DFT results

Calculations on Co at the Σ9 (114)[1-10] symmetric tilt grain boundary in fcc Rh (substituting for Rh 1.1 Å from the boundary plane, one solute atom per 1.23 nm²) with r2SCAN (remark: this method missed its lab check) yield a segregation energy from a substitutional site in bulk Rh (negative if bound) of -0.16 eV.
With HSE06, we obtain for a complex of Sn at the Ga position and the F interstitial in monoclinic InGaZnO4 in P2/m (with its cations ordered, in its lowest form at each charge) (remark: not checked against measurements) a relaxation volume (charge +1, Fermi level at the valence band top) of 19.5 Å³ and a relaxation volume (charge +1, Fermi level at the conduction band bottom) of 23.2 Å³.
With r²SCAN+rVV10, we obtain for the reaction O-SiHMe2* + H → O-SiMe2* + H2 (hydrogen abstraction by a radical; following O-H* + SiH2Me2 → O-SiHMe2* + H2; the grafted Si is bonded to one O of the surface) on α-cristobalite SiO2(101) surface with 4.9 single silanol groups/nm² (1.63 nm² cell) a change in the cell's outward dipole (after the step, with any gaseous product gone, from the surface before the step) of -0.01 e Å.
Calculations on gaseous Sn(vinyl)⁻ (triplet, anion of: vinyltin) with ωB97X-D3(BJ) yield a zero-point energy of 1.089 eV, a lowest harmonic wavenumber of 215 cm-1 and a highest harmonic wavenumber of 3143 cm-1.
Calculations on cubic Al in Fm-3m (in biaxial tension in (100), equal strains in the plane, free along its normal) with PBEsol yield a mean in-plane true stress (at 0.8% biaxial strain) of 0.86 GPa, a mean in-plane true stress (at 2% biaxial strain) of 2.02 GPa, a mean in-plane true stress (at 4% biaxial strain) of 3.63 GPa, a mean in-plane true stress (at 6% biaxial strain) of 5.06 GPa, a mean in-plane true stress (at 8% biaxial strain) of 6.23 GPa and a mean in-plane true stress (at 9% biaxial strain) of 6.37 GPa.
Calculations on wurtzite-type GaN substituted with calcium on 6.25% of the cation sites and compensating nitrogen vacancies on 2.08% of the nitrogen sites (stress-free, one quasi-random Ga45Ca3N47 cell, lowest unconstrained path found for polarization reversal in 48 formula units) with LDA (remark: not checked against measurements) yield a switching barrier of 103.9 meV per formula unit.
Calculations on the etch step (*Ge)(*GeH)2GeH + H2O(g) → (*Ge)(*GeH)2Ge(OH) + H2(g) (H2O replacing H) on H-terminated Ge(110) (one H per surface Ge atom) (1.36 nm² cell) with rev-vdW-DF2//r²SCAN+rVV10 (remark: not checked against measurements) yield an adsorption energy before reaction (negative if bound) of -0.13 eV, a reaction energy (from the separated reactants to the separated products) of -0.09 eV, a reaction energy (from the separated reactants to the adsorbed products, before desorption) of -0.15 eV and a desorption energy of the gaseous product of 0.06 eV.
Calculations on a pair of neutral Sr and Mo atoms in vacuum (lowest electronic state found, spin-unrestricted) with scalar-relativistic ωB97M-V (remark: unlike r2SCAN's) yield a net number of unpaired spins (2.6 Å apart) of 6.